Simulation summary

When MgRhCuIn (Pmmm) is calculated with HSE06 hybrid DFT, the formation energy is -0.43 eV per atom. When KRbLaSbSe4 (P2/m) is calculated with MS-B86bl, the formation energy is -1.24 eV per atom. When ZrPtGe (F-43m) is calculated with SCAN (remark: doubtful: it includes the strain energy of another functional's geometry), the formation energy is -1.33 eV per atom. When Zr8Pt2AgAu (I4/mmm) is calculated with rev-vdW-DF2 (remark: doubtful: it includes the strain energy of another functional's geometry), the formation energy is -0.52 eV per atom. We ran PET-OMat-S (machine-learned potential) on Mg2BeCdS4 (R3m) and found that its formation energy is -1.05 eV per atom. We ran r2SCAN meta-GGA on K4HClBr2 (P2/m) and found that its formation energy is -1.65 eV per atom. When TlIn3H4S4 (P1) is calculated with vdW-DF-cx (remark: doubtful: it includes the strain energy of another functional's geometry), the formation energy is -0.31 eV per atom. When CaZrIr (P4/nmm) is calculated with rev-vdW-DF2 (remark: doubtful: it includes the strain energy of another functional's geometry), the formation energy is -0.54 eV per atom. When MgCdZnO3 (P21/m) is calculated with HSE06 hybrid DFT, the formation energy is -1.72 eV per atom. When CaCu2GaAl (I-4m2) is calculated with PBEsol+D3(BJ), the formation energy is -0.27 eV per atom. We ran r²SCAN+D3(BJ) on Cs5CuSb2 (R-3m) and found that its formation energy is -0.49 eV per atom. We ran HSE06 hybrid DFT on SrAl2 (I4_1/amd) and found that its formation energy is -0.23 eV per atom. When Li2RaGeSe4 (I-42m) is calculated with MS0, the formation energy is -1.24 eV per atom. When Lu2ScInGaN5 (Imm2) is calculated with DFT (PBEsol), the formation energy is -1.12 eV per atom. When RbTlSb2S4 (C2) is calculated with MS2 (remark: doubtful: it includes the strain energy of another functional's geometry), the formation energy is -0.54 eV per atom. We ran DFT (PBEsol) on TaPtAl (F-43m) and found that its formation energy is -0.65 eV per atom.